Calculated properties

crystal & symmetry & case & method & result \\
\hline
La9Ru4In5 & I4/mmm & (110) surface, ending in LaIn3 over 4 La and, on the other side, ending in 4 La over 2 Ru & r²SCAN & mean surface energy 1.02 J/m²; mean tensile surface stress averaged over directions 0.8 N/m \\
wilhelmkleinite (ZnFe2(AsO4)2(OH)2) & - & (010) face, O termination above FeAsO3H, from the bulk band edges & HSE06 & electron affinity 5.11 eV \\
Sc2Ni2In intermetallic & P4/mbm, tetragonal & (100) face, Sc termination above Ni & r²SCAN & tensile surface stress averaged over directions 0.6 N/m \\
Nb3Te0.75Rh0.25 & Pm-3n, cubic & substitutionally disordered alloy & r²SCAN & volume 18.0 Å³ per atom \\
Bi1 O6 Sb1 Sn1 & P312, trigonal & Vac_Sn & HSE06 & transition level above valence band (-1/-4) 1.05 eV; transition level below conduction band (-1/-4) 2.39 eV \\
Mg3Ir3Si8 & F-43m & (110) surface, ending in MgSi2 over 2 Ir and 4 Si & r²SCAN & work function 4.21 eV \\
Pt2Al3 intermetallic & P-3m1, trigonal & (0001) face, Al termination above Pt & r²SCAN & tensile surface stress averaged over directions 2.1 N/m \\
CaAgBi intermetallic & P63mc, hexagonal & O_Bi & HSE06 & transition level above valence band (0/-1) 0.00 eV; transition level below conduction band (0/-1) 0.13 eV \\
Mg3 S1 Se2 & Cc, monoclinic & (13-3) face, Mg3 S1 Se2 termination above Mg3 S1 Se2, from the bulk band edges & r²SCAN+rVV10 & ionization energy 6.53 eV \\
As1 Mg2 N3 & Cmc21, orthorhombic & O_N, 8b (0.15, 0.19, 0.41) & HSE06 & transition level above valence band (+1/-1) 3.12 eV; transition level below conduction band (+1/-1) 0.98 eV \\
Bi2O2Se & I4/mmm & (101) surface, ending in Bi over O & r²SCAN & surface energy 0.47 J/m² \\
strontium zinc fluoride (Sr4Zn3F14) & P-62m, hexagonal & (10-10) face, Zn termination above 2 F, from the bulk band edges & HSE06 & ionization energy 8.80 eV \\